Computed values

Au1 Co1 Cu1 Ni2 [P4mm], +1.6% biaxial (001) strain at constant perpendicular cell length | EAM (force field) | energy relative to the unstrained cell 5.234 meV/atom | mean in-plane stress, positive in tension 4.048 GPa
CsTcF6 [R-3m], +1.5% biaxial strain in the (0001) plane | PET-OMat-S (machine-learned potential) | energy relative to the unstrained cell 0.444 meV/atom | mean in-plane stress, positive in tension 0.213 GPa
Au1 In1 Mg2 S4 [I-42m], +3% biaxial (001) strain at constant perpendicular cell length | PET-MAD-S 1.6 (machine-learned potential) | energy relative to the unstrained cell 15.74 meV/atom | mean in-plane stress, positive in tension 3.375 GPa
Au3 W1 [Pmmn], +1.5% [010] uniaxial strain | EAM (force field) | energy relative to the unstrained cell 0.974 meV/atom | uniaxial stress, positive in tension 1.149 GPa
defect chalcopyrite CdAl2Se4 [I-4], +1.6% biaxial strain in the (001) plane, other dimensions held | LDA | energy relative to the unstrained cell 3.273 meV/atom | mean in-plane stress, positive in tension 1.292 GPa
ordered Cu2Zn0.5Cd0.5SnS4 [C2], -1% (001) biaxial strain | r2SCAN | energy relative to the unstrained cell 1.788 meV/atom | mean in-plane stress, positive in tension -1.278 GPa
S4 Zr5 [I4/m], +1.5% (001) biaxial strain | SevenNet-l3i5 (machine-learned potential) | energy relative to the unstrained cell 4.897 meV/atom | mean in-plane stress, positive in tension 2.418 GPa
As3 Ba2 Cu3 Sr1 [R32], -0.5% [11-20] uniaxial strain | PET-OMat-S (machine-learned potential) | energy relative to the unstrained cell 0.169 meV/atom | uniaxial stress, positive in tension -0.466 GPa
zirconium oxide [Pca21], +1.5% (010) biaxial strain | rigid-ion Morse (force field) | energy relative to the unstrained cell 8.174 meV/atom | mean in-plane stress, positive in tension 7.366 GPa
Ge3 Mo5 [I4/mcm], -1.5% [110] uniaxial strain | PET-OMat-S (machine-learned potential) | energy relative to the unstrained cell 3.149 meV/atom | uniaxial stress, positive in tension -4.481 GPa
Cd7 Se3 Te4 [R3m], [1-100], [0001] shear strain component = +2.4% | r2SCAN | energy relative to the unstrained cell 0.746 meV/atom | shear stress 0.306 GPa
B6 V5 [Cmmm], +1.2% (001) biaxial strain | PET-OMAD-S (machine-learned potential) | energy relative to the unstrained cell 4.656 meV/atom | mean in-plane stress, positive in tension 7.101 GPa
Cu2 Ga1 Pd1 Sc4 [R-3m], +0.5% (11-20) biaxial strain | PET-OMAD-S (machine-learned potential) | energy relative to the unstrained cell 0.432 meV/atom | mean in-plane stress, positive in tension 0.816 GPa
sulphur [P3221], +1.5% (11-20) biaxial strain | MACE-MPA-0+D3(BJ) (machine-learned potential) | energy relative to the unstrained cell 1.787 meV/atom | mean in-plane stress, positive in tension 0.731 GPa
WMo2S2Se4 [Cm], -3.6% biaxial strain in the (001) plane, other dimensions held | PET-OMAD-S+D3(BJ) (machine-learned potential) | energy relative to the unstrained cell 32.49 meV/atom | mean in-plane stress, positive in tension -8.992 GPa
B1 In4 N1 P4 [R3m], -2.4% [0001] uniaxial strain | N12 | energy relative to the unstrained cell 6.176 meV/atom | uniaxial stress, positive in tension -3.985 GPa
antifluorite potassium hexachlorostannate(IV), -2% (001) biaxial strain | PET-OMat-S (machine-learned potential) | energy relative to the unstrained cell 1.432 meV/atom | mean in-plane stress, positive in tension -0.405 GPa
tetragonal scheelite BiVO4 [I41/a], +1.6% biaxial strain in the (001) plane | SevenNet-l3i5 (machine-learned potential) | energy relative to the unstrained cell 3.803 meV/atom | mean in-plane stress, positive in tension 2.829 GPa
ordered Cd0.6Mg0.4Te [R3m], +0.8% (0001) biaxial strain | PET-OMAD-S (machine-learned potential) | energy relative to the unstrained cell 0.866 meV/atom | mean in-plane stress, positive in tension 0.509 GPa
ordered CdHf0.5Ti0.5O3 [R3], under uniaxial strain of +3% in the [0001] direction, other dimensions fixed | N12 | energy relative to the unstrained cell 5.949 meV/atom | uniaxial stress, positive in tension 5.581 GPa
Ge1 Si13 [Cm], under uniaxial strain of +1.6% in the [010] direction, other dimensions fixed | PET-OMAD-S (machine-learned potential) | energy relative to the unstrained cell 2.444 meV/atom | uniaxial stress, positive in tension 2.420 GPa
cubic antiperovskite Ba3SnO, +3.6% biaxial (110) strain at constant perpendicular cell length | PBE0-1/3 | energy relative to the unstrained cell 26.09 meV/atom | mean in-plane stress, positive in tension 3.200 GPa
cubic perovskite barium titanium oxide, [001], [110] shear strain component = +4.5% | PET-MAD-S 1.6 (machine-learned potential) | energy relative to the unstrained cell 10.23 meV/atom | shear stress 5.691 GPa
Al2 Cu1 Ir2 Ni1 [P4mm], under uniaxial strain of -3.6% in the [110] direction, other dimensions fixed | MACE-MPA-0 (machine-learned potential) | energy relative to the unstrained cell 20.76 meV/atom | uniaxial stress, positive in tension -15.05 GPa
As4 Ga3 In4 Sb3 [R3m], +2% (0001) biaxial strain | r2SCAN | energy relative to the unstrained cell 8.499 meV/atom | mean in-plane stress, positive in tension 2.300 GPa
Cs2PdF3Br [Amm2], -2.25% biaxial strain in the (001) plane | SevenNet-0+D3(BJ) (machine-learned potential) | energy relative to the unstrained cell 2.947 meV/atom | mean in-plane stress, positive in tension -0.811 GPa
ordered InP0.5As0.5 [Pm], +1.5% (100) biaxial strain | PBEsol | energy relative to the unstrained cell 3.588 meV/atom | mean in-plane stress, positive in tension 1.449 GPa
CZGS [Ama2], -1% (001) biaxial strain | PET-MAD-S 1.6 (machine-learned potential) | energy relative to the unstrained cell 1.034 meV/atom | mean in-plane stress, positive in tension -0.889 GPa
Hf1 Mn2 Ni9 [P4/mmm], +1.5% [100] uniaxial strain | PET-OMat-S (machine-learned potential) | energy relative to the unstrained cell 1.219 meV/atom | uniaxial stress, positive in tension 2.260 GPa
half-Heusler YNiBi, +2% biaxial (001) strain at constant perpendicular cell length | PET-OMat-S+D3(BJ) (machine-learned potential) | energy relative to the unstrained cell 11.37 meV/atom | mean in-plane stress, positive in tension 3.967 GPa
As1 Ba2 Cu2 F2 Sb1 [P4mm], +2.4% biaxial (001) strain at constant perpendicular cell length | PBEsol (remark: doubtful) | energy relative to the unstrained cell 9.754 meV/atom
As1 Ba1 Sb1 [P21/m], -0.5% [001] uniaxial strain | MACE-MPA-0 (machine-learned potential) | energy relative to the unstrained cell 0.126 meV/atom | uniaxial stress, positive in tension -0.218 GPa